Calculations on the gas-phase insertion reaction of SiF2 with MoOCl3 giving MoO(SiClF2)Cl2 with transition-state theory with Eckart tunneling on r2SCAN-D4//ωB97X-D3(BJ) (remark: the same calculation in ωB97M-V missed its lab check on rates; in ωB97M-V at 300 °C it's limited by collisions, so only an upper bound; overstated, as the saddle lies below the reactants; may be far slower at low pressure) yield a log10 of the rate constant in cm³ molecule⁻¹ s⁻¹ (100 °C, high-pressure limit) of -9.5, a log10 of the rate constant in cm³ molecule⁻¹ s⁻¹ (200 °C, high-pressure limit) of -9.5, a log10 of the rate constant in cm³ molecule⁻¹ s⁻¹ (300 °C, high-pressure limit) of -9.4 and a log10 of the rate constant in cm³ molecule⁻¹ s⁻¹ (400 °C, high-pressure limit) of -9.4.
With PBE0-D3(BJ)/SMD//B3LYP-D4, we obtain for the aqueous reaction Si(OH)3-NHSiH3 + HF2⁻ (Si–N scission, SiN_x cluster model) (1 extra explicit H2O, 1 M etchant, associative mechanism) (remark: this method missed its lab check; with so few waters the separated reactants lie too high, so the etchant seems too reactive) a Gibbs energy of the reactant complex relative to the separated reactants (25 °C) of 5.1 kJ/mol, a Gibbs energy of the first transition state relative to the separated reactants (Si-F forms, 25 °C) of 43.5 kJ/mol, a Gibbs energy of the first intermediate relative to the separated reactants (adduct, 25 °C) of 25.4 kJ/mol, a Gibbs energy of the second transition state relative to the separated reactants (2 H transfers, 25 °C) of 59.6 kJ/mol, a Gibbs energy of the second intermediate relative to the separated reactants (adduct, 25 °C) of 13.8 kJ/mol and a Gibbs energy of the third transition state relative to the separated reactants (Si-N breaks, 25 °C) of 18.7 kJ/mol.
Calculations on outward diffusion of B at the Ir(100) surface (1.7 B atoms/nm², from its most stable site 2.15 to 4.3 Å deep to that up to 2.15 Å deep) with RPBE on rescaled rev-vdW-DF2 geometries (remark: not checked against measurements; the real surface reconstructs, unlike this one; the saddle leads to a state with a displaced host atom; not the effective barrier, as the route passes a lower minimum that would trap the atom) yield an energy of the saddle point relative to the starting site (without zero-point energy) of 1.43 eV.
With HSE06, we obtain for the (In(Hf)–H(i)) defect complex in baddeleyite-type HfO2 (total magnetic moment 1 μB for q = -1 and 0 μB for q = -2, metastable configuration at q = -2) (remark: one charge is never the lowest (negative U); the pair isn't bound at some charges; one charge would lose its carrier to a band) a mass-weighted displacement ΔQ between the charge states (-1/-2) of 2.21 amu^½ Å and a largest displacement of an atom between the charge states (-1/-2) of 0.13 Å.
Calculations on an ordered monolayer of the carboxylic acid C12H25NO2 (R-COOH → RCOO* + ½ H2, R = 11-aminoundecyl) on clean Ni(111) single-crystal surface with r2SCAN+rVV10 on rev-vdW-DF2 geometries (remark: this kind of calculation missed its lab check) yield a packing density with the lowest energy per molecule (out of 3.85, 4.81 and 5.5) of 4.81 molecules/nm².
With HSE06, we obtain for H_i defect in amorphous In-La oxide, cation ratio In:La = 5:1 (site-averaged, Fermi level at the conduction band minimum (n-type limit), ½H2 reference) (remark: a learned potential made the glass; not checked against measurements; some of its traps are shallow in r2SCAN, and may ionise in a larger cell) a formation energy (charge -1) of 0.49 eV.
With optB88-vdW on rev-vdW-DF2 geometries, we obtain for an ordered monolayer of the phosphonic acid C11H26NO3P (R-PO(OH)2 → RPO3H* + ½ H2, R = 11-aminoundecyl) on clean Ag(111) single-crystal surface (4.63 × 10¹⁴ molecules/cm², 1 per cell) (remark: not checked against measurements) a reaction energy per molecule (from the uncoated surface and the gas, negative if favourable) of -2.55 eV.
With r2SCAN+rVV10, we obtain for the reaction SnCl4(g) → SnCl3* + Cl* (dissociative adsorption; SnCl3 goes to the Ge rest atom and Cl to the Ge adatom) at an adatom and the nearest rest atom (bare Ge and bare Ge) on clean Ge(111)-2×2 with adatoms (1.66 nm² cell) a Sn-Ge distance at the transition state (a bond that the reaction forms) of 2.69 Å, a Cl-Ge distance at the transition state (a bond that the reaction forms) of 3.48 Å, a Sn-Cl distance at the transition state (a bond that the reaction breaks) of 2.47 Å and a lower bound on the transition state's imaginary frequency of 30 cm-1.
Calculations on RuO4 on hydroxylated wurtzite ZnO(0001) (5.6 bridging OH/nm²) (adsorbed without dissociation, 0.92/nm²) with r2SCAN+rVV10 (remark: the gap nearly closes, so it's sensitive to the cell and method; the slab has an unscreened polarization field; a bond of the surface opens) yield a net Bader charge on the adsorbate of -0.77 e, a vacuum level shift on adsorption of 1.13 eV and a magnitude of the adsorbate's Hirshfeld spin moment of 0.73 μB.
With r2SCAN+rVV10, we obtain for a slab model of the orthorhombic Pca21 Hf0.5Zr0.5O2 (111) surface (free-standing, 6 cation layers) (polar axis c, Hf and Zr in alternate planes, with 1 × (OH⁻ added on the positive face and H⁺ added on the negative face), doped with 2 La for Hf and 1 O vacancy per 45 Å² cell, dopants in the outermost cation layer at the polarization's positive face) (remark: not checked against measurements) a solution energy (taking up hexagonal La2O3 and giving off monoclinic HfO2) of -1.055 eV per La.
Calculations on an O atom (bonded to 1 In and 2 Ga; 3.97 Å from the defect) at an O vacancy with one H 3.9 Å away (charge -1; as H on metal; the missing O was bonded to 1 In and 2 Ga; the metals nearest to the vacant site are In at 1.4 Å, Ga at 1.7 Å, Zn at 2.2 Å, Ga at 2.8 Å and Zn at 3.6 Å) in amorphous mixed oxide of indium, gallium and zinc in the atomic proportions 1:2:1 with HSE06 on r2SCAN geometries (remark: such values missed their lab check; a learned potential made the glass; metals trap two of the electrons, and in HSE06 such forms are almost never as stable as charge +1) yield a quadrupole coupling C_Q of ¹⁷O of 4.89 MHz.
With LAK on r2SCAN geometries, we obtain for an H atom (neighbours Ga at 1.62 Å (which has 3 O), In at 2.08 Å (5 O); nearest O at 2.61 and 2.65 Å) at an O vacancy with one H 3.4 Å away (charge -1; as H on metal; the missing O was bonded to 2 In, 1 Ga and 1 Zn; the metals nearest to the vacant site are In at 1.5 Å, In at 1.8 Å, In at 2.6 Å, In at 2.8 Å and Ga at 3.4 Å) in amorphous mixed oxide of indium, gallium and zinc in the atomic proportions 2:3:1 (remark: such values missed their lab check, which had only other elements; a learned potential made the glass; metals trap two of the electrons, and in HSE06 such forms are almost never as stable as charge +1) a quadrupole coupling C_Q of ²H of 0.081 MHz and a field-gradient asymmetry η of 0.10.